Calculated properties

| formula | space group | system | theory | remark | result |
|---|---|---|---|---|---|
| Mo(110) slab with a p(2×1) array of O adatoms in threefold-coordinated hollows (½ monolayer) | - | N atom (in C6H14N; bonded to 2 C, and to 2 Mo of the surface) of the adsorbed product of the step SiH3(NiPr2) → SiH3* + NiPr2*, adsorbate coverage of 0.89 per nm² | r²SCAN on r²SCAN+rVV10 geometries | the product may have lower forms | ground-state partial charge on N from Bader analysis -1.13 e; final-state Bader charge of N, including the core-hole charge -1.15 e; screening electrons gained by the adsorbate with the core hole (Bader count, which overstates charge transfer) 0.61 |
| gaseous Si(NH2) | - | name: amidosilicon | G0W0@ωB97X-D3(BJ)//ωB97X-D3(BJ) | not checked against measurements | ionisation energy of occupied level 1, counted from the highest, degenerate levels grouped 7.0 eV; ionisation energy of occupied level 2, counted from the highest, degenerate levels grouped 10.5 eV; ionisation energy of occupied level 3, counted from the highest, degenerate levels grouped 11.1 eV; ionisation energy of occupied level 4, counted from the highest, degenerate levels grouped 11.3 eV; ionisation energy of occupied level 5, counted from the highest, degenerate levels grouped 17.0 eV; ionisation energy of occupied level 6, counted from the highest, degenerate levels grouped 17.3 eV |
| bare Si0.5Ge0.5(100), with buckled dimers (p(2×2)) | - | C atom (bonded to 3 H and Si; one of 3 alike) of intact adsorbed SiHMe3, coverage 0.82 per nm² | r²SCAN on r²SCAN+rVV10 geometries | one random arrangement of the alloy | ground-state partial charge on C from Bader analysis -0.84 e; final-state Bader charge of C, including the core-hole charge -1.46 e; screening electrons gained by the adsorbate with the core hole (Bader count, which overstates charge transfer) 0.16; peak-to-peak variation of the initial-state carbon 1s shift among like atoms 0.13 eV |
| Ru(C2H5)Cp(CO)2 adsorbed on Ru(10-15) precovered with 4.1 C2H5 per nm² | - | A = 1.69 nm² | r²SCAN+rVV10//rev-vdW-DF2 | the same calculation in rev-vdW-DF2 missed its lab check on clean surfaces; it binds differently on the clean surface | shift in adsorption energy vs. the clean surface (positive if weaker) 1.52 eV |
| hydroxyl-covered anatase TiO2(001) with a terminal OH density of 4.7 × 10¹⁴ cm⁻² | - | surface Ti atom (bonded to 4 O, and to 2 O of the adsorbate; 1.4 Å below the adsorbate-free surface's top heavy atom) beside the adsorbed product of the step OH* + H2O2 → OOH* + H2O, adsorbate coverage of 0.78 per nm² | r²SCAN ΔSCF on r²SCAN+rVV10 geometries | the real surface's full reconstruction is left out; its calibration, in a metal, may not carry over; the product may have lower forms; less sure for a transition metal in a compound | Ti 2p3/2 binding energy (referenced to the vacuum level of the adsorbate-free surface, calibrated to one measured line) 463.16 eV |
| amorphous InGaZnO4 with 6.9 OH per nm² | - | reaction O-H* + InCl3 → O-InCl2* + HCl (first ligand exchange), 1.16 nm² cell | r²SCAN+rVV10 | a more strongly bound state lies off this path; one patch of a glass that a learned potential made; the gas binds more strongly elsewhere, from where a barrier would be higher | ZPE(TS) − ZPE(adsorbed reactants) -0.11 eV; ΔZPE_ads (pre-reaction state) 0.04 eV |
| ZnTe:Cu (F-43m, N_Cu = 5.6×10²⁰ cm⁻³, 3.12% of Zn sites) | - | periodic impurity array (q = 0), undoped r2SCAN+rVV10 latt. params., w/o SOC | LAK on r²SCAN geometries | the same calculation in HSE06 missed its lab check | computed ΔE_g on doping (host-like band edges) -0.115 eV |
| amorphous ZrO2 network | - | reaction Zr-O + HBr → Zr-Br + H-O of one molecule with one Zr-O bond, mean from a sample of 3 typical bonds | rev-vdW-DF2 on r²SCAN+rVV10 geometries | the same calculation in r2SCAN+rVV10 missed its lab check on reaction energies; a learned potential made the glass; the search is unsure in glasses with a metal; many such bonds gave no path; at some sites the attacked bond doesn't fully break; at some sites it includes a lasting rearrangement of the glass | overall reaction energy from the free gas molecule and guest-free glass to the product (negative if downhill) 1.93 eV |
| HfO2(001) (monoclinic, aminated, 3.8 bridging NH2 + 3.8 bridging OH per nm²) | - | F atom (in C5HF6O2; bonded to C; one of 6 alike) of reacted hexafluoroacetylacetone (enol) (split into C5HF6O2 (on Hf) and H (on O)), adsorbate coverage of 0.95 per nm² | HSE06 ΔSCF on r²SCAN+rVV10 geometries | not checked against measurements; the surface is metastable, as it has a lower form; other products may be lower | core-level F 1s binding-energy shift relative to F bonded to C in gaseous Hhfac, a mean over 6 such atoms -1.71 eV |
| orthorhombic titanium disilicide (TiSi2) | Fddd, orthorhombic | self-supporting film (orientation (001), thickness 2.98 nm), 14-atomic-layer slab with an ordered overlayer of 5.1 N atoms per nm² adsorbed on its upper surface, axes chosen so that a < b < c | PBEsol on rescaled r²SCAN geometries | not checked against measurements | nitrogen adsorption energy ΔE_ads per adatom (referenced to ½ N2, negative if favorable, without zero-point correction) -1.47 eV |
| clean Ge(111)-(2×2) with adatoms | - | reaction Ga(C2H5)3(g) → Ga(C2H5)2* + C2H5* (dissociative adsorption; Ga(C2H5)2 goes to the Ge rest atom and C2H5 to the Ge adatom) at an adatom and the nearest rest atom (bare Ge and bare Ge), surface supercell of 1.66 nm² | rev-vdW-DF2//r²SCAN+rVV10 | not checked against measurements | adsorption energy before reaction, E(adsorbed) − E(separated) -1.02 eV; reaction energy ΔE, separated reactants → product -1.38 eV |
| elemental silicon-I | - | fluorine at an interstitial site complexed with carbon on a lattice site, M_tot = 1 μ_B at q = 0, M_tot = 0 μ_B at q = -1, metastable state at q = -1 | HISS | one charge is never the lowest (negative U); one charge would lose its carrier to a band; from an extrapolated curve; such values missed their lab check | Franck–Condon relaxation energy in charge state -1 after a vertical transition from charge state 0 0.13 eV; Huang–Rhys factor in charge state -1, starting from the geometry of charge state 0 5.1 |
| cubic gallium monoarsenide (GaAs) | F-43m, cubic | Sb substituting for As at the As core of a 30° Shockley partial, Burgers vector 1/6⟨112⟩, line along ⟨110⟩, glide plane (111), core structure: glide set, with its core atoms paired along the line, one defect per 16.0 Å of line | r²SCAN | this method missed its lab check in Si | defect–dislocation binding energy for q = 0, positive for attraction 0.24 eV |
| AlH3(N(CH3)3)/Ni2Al3(10-11) (Al-terminated) | - | - | detailed balance with unit sticking on rev-vdW-DF2 | this method missed its lab check on binding energies | lg(k_des/s⁻¹) at T = 200 °C -3.2; lg(k_des/s⁻¹) at T = 300 °C 0.5; lg(k_des/s⁻¹) at T = 400 °C 3.0 |
| interstitially incorporated Rh in amorphous GeO2 | - | charge +1, Fermi level at the gap centre, ⟨lowest-energy site⟩ averaged over the simulation cells | HSE06 on r²SCAN geometries | not checked against measurements; a learned potential made the glass | solution energy relative to a free Rh atom -3.36 eV |
| single Ru adatom on Ti-substituted Cu(111) (Ti in 1/4 of the top layer) | - | - | transition-state theory on r²SCAN+rVV10 | not checked against measurements; the added element's arrangement is assumed | single-path hopping rate in the most favourable direction at 25 °C 25 s⁻¹; single-path hopping rate in the most favourable direction at 100 °C 4700 s⁻¹; single-path hopping rate in the most favourable direction at 250 °C 1.8e+06 s⁻¹; single-path hopping rate in the most favourable direction at 400 °C 4.9e+07 s⁻¹ |
| wurtzite GaN | P63mc | Mn on Ga's site next to P on N's site, charge +2, spin 1, about C3v symmetry, nucleus: Ga with 4 N at 1.91 to 2.02 Å, 2.96 Å from the atom with the most spin, mean of 3 alike | PBEsol on HSE06 geometries | the isotropic part lacks core polarization | gallium-69 contact hyperfine constant 32.1 MHz; Ga-69 dipolar hyperfine constant A_dip (A∥ = A_iso + 2A_dip) 3.20 MHz |
| a regular Si-Si bond with added H and NH2 near the interface of nitrided SiO2 on Si(001) | - | 1.2 Å into the Si from interface 1 | HISS | one site in one model; a lower structure may be missing; not checked against measurements | binding energy (positive if bound) relative to a free H atom and a free NH2 radical (charge 0 before and after) 4.72 eV; binding energy (positive if bound) relative to a free H atom and a free NH2 radical (Fermi level at the VBM of Si) 4.72 eV; binding energy (positive if bound) relative to a free H atom and a free NH2 radical (Fermi level at mid-gap of Si) 4.72 eV; binding energy (positive if bound) relative to a free H atom and a free NH2 radical (Fermi level at the CBM of Si) 4.72 eV |
| anatase TiO2 with 3 V for Ti and 1 Li for Ti in 16 formula units | - | lowest arrangement found, stress-free, space group P1 | r²SCAN+rVV10 | not checked against measurements | effective coordination number of V 4.4; maximum displacement d_max of V from its ideal site 0.30 Å; average Li bond length 2.037 Å; minimum bond length around Li 1.945 Å; effective coordination number of Li 5.3; maximum displacement d_max of Li from its ideal site 0.05 Å |
| (111) CaF2 | - | reaction Ca(CO)2* + 2 F* → Ca vacancy + CaF2(CO)2(g) at a top Ca atom (originally bonded to 7 F), cell area 1.52 nm² | rev-vdW-DF2//r²SCAN+rVV10 | not checked against measurements; a state may be metastable | desorption energy of the etching product 2.84 eV |
| Cu(Me-amd) adsorbed on Al-terminated θ-CuAl2(001) precovered with 2.2 Me-amd per nm² | - | 1.83 nm² cell, Me-amd: N,N'-dimethylacetamidinate | optB88-vdW//rev-vdW-DF2 | the same calculation in rev-vdW-DF2 missed its lab check on clean surfaces; the surface itself rearranges; it may split as it lands; the layer has a lower arrangement that the search missed | adsorption energy E_ads (negative = bound) -4.40 eV |
| clean Ir(111) surface | - | band of the bend of CH bonded to two C and Ru (mixed with the C-C stretch of CH bonded to two C and Ru; the highest in wavenumber of 6 such; 2 modes per cell) at the reacting site after the step RuCp2 → Ru(C5H5)* + C5H5*, simulation cell of 1.0 nm² | GGA-PBEsol | such values missed their lab check in r2SCAN+rVV10; the product may have lower forms | intensity-weighted average harmonic wavenumber 1401 cm^-1 |
| 2H-molybdenum(IV) selenide | P63/mmc, hexagonal | iron-for-molybdenum substitution | HSE | a charge may not be stable; this method missed its lab check | lower end of the stable charge-state range -4 e |
| gaseous RuBrCl3 | - | - | PBE0-D3(BJ)//ωB97X-D3(BJ) | a ground state's spin is unsure | triplet energy relative to the singlet state 19.2 kJ/mol; energy of the quintet relative to the singlet 7.4 kJ/mol |